First-principles data

* (100)-oriented MoPt2 surface (Immm), 5.5 Å thick film: r2SCAN workfunction 5.1 eV
* (100)-oriented InGa4Al surface (C2/m), 13.5 Å thick film: PBEsol workfunction 4.0 eV
* (11-20)-oriented Ru2Co surface (P-6m2), 4.0 Å thick film: HSEsol workfunction 4.3 eV
* (101)-oriented La2Rh2Pd surface (P4/mbm), 12.0 Å thick film: HSE06 workfunction 2.7 eV
* TiPd2Sn, slab model of the (100) surface, ~8 Å thick ({110} of the parent tetragonal lattice), outermost Pd replaced by Rh: PBEsol workfunction 4.2 eV
* TiCoAl2 (R-3m), (11-20) surface, 4.1 Å film: r2SCAN workfunction 4.0 eV
* (10-10)-oriented Mg3PtAl3Ge2 surface (P-62m), 5.8 Å thick film: PBEsol workfunction 4.1 eV
* (11-20)-oriented TaCoNiSi3 surface (R3m), 5.8 Å thick film: LDA workfunction 4.5 eV
* Ti2VCN2 (I4/mmm), (110) surface, 8.3 Å film: HSE06 workfunction 3.2 eV
* (010)-oriented HfW3C4 surface (C2/m), 4.7 Å thick film: r2SCAN workfunction 4.4 eV
* yttrium monosulfide, slab model of the (001) surface, about 11 Å thick, with lutetium in place of the outermost yttrium: HSE12s (remark: doubtful: this k-mesh is coarse for a metal) workfunction 2.1 eV
* (010)-oriented Au6Ag5Ge surface (C2/m), 4.3 Å thick film: HSE12s workfunction 4.4 eV
* (11-20)-oriented Ti6GaC surface (R-3), 7.7 Å thick film: LDA workfunction 3.4 eV
* CaRuCuSi2, slab model of the (100) surface, about 8 Å thick, with lanthanum in place of the outermost calcium: LDA workfunction 3.9 eV
* gamma′-Ni3Al (Pm-3m), (311) surface, 6.4 Å film: vdW-DF2 workfunction 4.8 eV
* (110)-oriented Ti3Ru2 surface (P4/mmm), 4.3 Å thick film: r2SCAN workfunction 4.2 eV